InEt3 adsorbed on hydroxylated wurtzite ZnO(10-10), with 3.0 terminal OH, 3.0 bridging OH and 3.0 H2O per nm², adsorbed as the whole molecule, 0.75 per square nanometre
functional: rev-vdW-DF2//r²SCAN+rVV10
remark: not checked against measurements
adsorption energy, defined as E(adsorbate/surface) − E(surface) − E(free adsorbate): -0.93 eV

Ni(iPr-amd)2 adsorbed on Al/Ni-terminated NiAl(110) precovered with 0.6 iPr-amd per nm², 1.64 nm² cell, iPr-amd: N,N'-diisopropylacetamidinate
functional: optB88-vdW//rev-vdW-DF2
remark: the same calculation in rev-vdW-DF2 missed its lab check on clean surfaces
energy of adsorption (negative = exothermic): -1.50 eV

SiCl2F2 on Si-terminated RhSi(011) (MnP prototype, axes b < a < c)
functional: rev-vdW-DF2
remark: this method missed its lab check
energy of adsorption (negative = exothermic): -0.37 eV
E_f (vs. HF(g), SiH4(g), HCl(g), H2(g)): -4.50 eV

HfCl4 adsorbed on bare α-Al2O3(1-102), coverage 0.82 per nm², intact
functional: r²SCAN+rVV10
remark: not checked against measurements
adsorption energy, defined as E(adsorbate/surface) − E(surface) − E(free adsorbate): -3.63 eV

SF6 adsorbed on F-terminated Si(100)-(2×1) with one F per dimer atom, adsorbed as the whole molecule, 0.85 per square nanometre
functional: rev-vdW-DF2//r²SCAN+rVV10
remark: not checked against measurements; at best metastable, as a reacted form is lower in r2SCAN+rVV10
adsorption energy, defined as E(adsorbate/surface) − E(surface) − E(free adsorbate): -0.20 eV

EtOH adsorbed on Mo(110), with half a layer of O in threefold hollows (2×1), coverage 0.89 per nm², intact
functional: vdW-DF2
remark: not checked against measurements
adsorption energy, defined as E(adsorbate/surface) − E(surface) − E(free adsorbate): -0.77 eV

CH3CH2CH3 on the (0001) surface of ruthenium
functional: RPBE//rev-vdW-DF2
remark: the same calculation in rev-vdW-DF2 missed its lab check
energy of adsorption (negative = exothermic): 0.28 eV
energy of formation from CH4(g) and H2(g): 1.88 eV

AlH2(hexafluoroacetylacetonato) on the (111) surface of rhodium, hfac: hexafluoroacetylacetonate
functional: rev-vdW-DF2
remark: this method missed its lab check; some starts fell apart, so it may be short-lived
energy of adsorption (negative = exothermic): -3.08 eV
E_f [Al(s)/H2O(g)/CH4(g)/HF(g)/H2(g) references]: 5.71 eV

SiH2(NHtBu)2 adsorbed on Si0.5Ge0.5(100)-(2×1), with one H on each dimer atom, adsorbed as the whole molecule, 0.41 per square nanometre
functional: RPBE-D3//r²SCAN+rVV10
remark: not checked against measurements; one random arrangement of the alloy
adsorption energy, defined as E(adsorbate/surface) − E(surface) − E(free adsorbate): -0.51 eV

RuCp2 adsorbed on a free monolayer of MoS2, adsorbed as the whole molecule, 0.72 per square nanometre
functional: HSE06-D3//r²SCAN+rVV10
remark: not checked against measurements
adsorption energy, defined as E(adsorbate/surface) − E(surface) − E(free adsorbate): -0.63 eV

atomic Cl adsorbed on hydroxylated monoclinic ZrO2(-111), with 2.3 terminal OH, 2.3 bridging OH and 2.3 H2O per nm², coverage of 0.75 nm⁻²
functional: ωB97M-V//r²SCAN+rVV10
remark: not checked against measurements
adsorption energy, defined as E(adsorbate/surface) − E(surface) − E(free adsorbate): -1.00 eV
adsorption energy E_ads, with ½ E(Cl2) as the adsorbate reference: 0.25 eV

adsorbed HF on amorphous InGaZnO4 at an OH coverage of 6.9 groups per nm², adsorbed as the whole molecule, 0.86 per square nanometre
functional: RPA@PBEsol//r²SCAN+rVV10
remark: not checked against measurements; one small patch, and a learned potential made the glass; the surface is metastable, as it has a lower form; at best metastable, as a reacted form is lower in r2SCAN+rVV10; a bond of the surface opens
adsorption energy, defined as E(adsorbate/surface) − E(surface) − E(free adsorbate): -0.71 eV

InMe3 adsorbed on amorphous SiO2 with 4.1 F per nm², adsorbed as the whole molecule, 0.69 per square nanometre
functional: ωB97M-V//r²SCAN+rVV10
remark: not checked against measurements; one small patch, and a learned potential made the glass; the surface is metastable, as it has a lower form
adsorption energy, defined as E(adsorbate/surface) − E(surface) − E(free adsorbate): -0.63 eV

trimethyl(pyrrolidino)silane adsorbed on bare Co(0001), adsorbed as the whole molecule, 0.68 per square nanometre
functional: r²SCAN+rVV10
remark: this method missed its lab check; at best metastable, as a reacted form is lower in r2SCAN+rVV10
adsorption energy, defined as E(adsorbate/surface) − E(surface) − E(free adsorbate): -1.18 eV

CH2NH surface species on C54-TiSi2(131) with Si and Ti in the outermost layer (axis lengths a < b < c)
functional: RPBE//rev-vdW-DF2
remark: the same calculation in rev-vdW-DF2 missed its lab check
energy of adsorption (negative = exothermic): -1.48 eV
formation energy w.r.t. CH4(g) + NH3(g) + H2(g): 0.98 eV

SiH2I2(ads) on Si-terminated t-MoSi2(112) (O precoverage = 12.1 nm⁻²), lateral cell area: 1.24 nm²
functional: optB88-vdW//rev-vdW-DF2
remark: the same calculation in rev-vdW-DF2 missed its lab check on clean surfaces; the surface itself rearranges; the layer has a lower arrangement that the search missed; may include a further rebuilding of the surface
energy of adsorption (negative = exothermic): -0.88 eV

HCHO on Si-terminated Mo5Si3(110)
functional: optB88-vdW//rev-vdW-DF2
remark: the same calculation in rev-vdW-DF2 missed its lab check
energy of adsorption (negative = exothermic): -1.93 eV
formation energy w.r.t. CH4(g) + H2O(g) + H2(g): 0.34 eV

TiCl4 on a chlorinated rutile TiO2(110) slab with 2.6 terminal and 2.6 bridging Cl per square nanometre, adsorbed as the whole molecule, 0.87 per square nanometre
functional: HSE06-D3//r²SCAN+rVV10
remark: not checked against measurements; depends on the slab's thickness
adsorption energy, defined as E(adsorbate/surface) − E(surface) − E(free adsorbate): -0.90 eV

atomic O adsorbed on aminated monoclinic HfO2(001), with 3.8 bridging NH2 and 3.8 bridging OH per nm², coverage of 0.95 nm⁻²
functional: rev-vdW-DF2//r²SCAN+rVV10
remark: not checked against measurements; the surface is metastable, as it has a lower form; at best metastable, as a reacted form is lower in r2SCAN+rVV10; a bond of the surface opens
adsorption energy, defined as E(adsorbate/surface) − E(surface) − E(free adsorbate): -3.41 eV
adsorption energy E_ads, with ½ E(O2) as the adsorbate reference: -0.32 eV

MoO2Cl2 on rutile SnO2(110) with a fluorinated surface of 4.7 terminal and 4.7 bridging F per nm², adsorbed as the whole molecule, 0.78 per square nanometre
functional: r²SCAN+rVV10
remark: not checked against measurements; depends on the slab's thickness; at best metastable, as a reacted form is lower in r2SCAN+rVV10
adsorption energy, defined as E(adsorbate/surface) − E(surface) − E(free adsorbate): -0.73 eV

Cu(hfac)2 adsorbed on Al-terminated θ-CuAl2(001) precovered with 3.8 CH3 per nm², 1.83 nm² cell, hfac: hexafluoroacetylacetonate
functional: RPBE//rev-vdW-DF2
remark: the same calculation in rev-vdW-DF2 missed its lab check on clean surfaces; the surface itself rearranges; it may split as it lands; the search may have missed a lower arrangement of the layer
energy of adsorption (negative = exothermic): -1.61 eV

CO on CH-precovered Ir(111) (3.9 CH/nm²), lateral cell area: 1.03 nm²
functional: RPBE//rev-vdW-DF2
remark: the same calculation in rev-vdW-DF2 missed its lab check on clean surfaces
energy of adsorption (negative = exothermic): -1.55 eV
adsorption energy penalty vs. the clean surface (positive = weaker binding): 0.25 eV

HfCl4 adsorbed on GaAs(110) with one OH on each top Ga and one H on each top As, adsorbed as the whole molecule, 0.74 per square nanometre
functional: r²SCAN+rVV10 in VASP
remark: not checked against measurements; the surface is metastable, as it has a lower form; at best metastable, as a reacted form is lower in r2SCAN+rVV10
adsorption energy, defined as E(adsorbate/surface) − E(surface) − E(free adsorbate): -1.79 eV

atomic H adsorbed on bare θ-TaN(0001), ending in Ta, coverage 1.12 per nm²
functional: rev-vdW-DF2
remark: the same calculation in r2SCAN+rVV10 missed its lab check; the surface is metastable, as it has a lower form
adsorption energy, defined as E(adsorbate/surface) − E(surface) − E(free adsorbate): -3.73 eV
adsorption energy E_ads, with ½ E(H2) as the adsorbate reference: -1.30 eV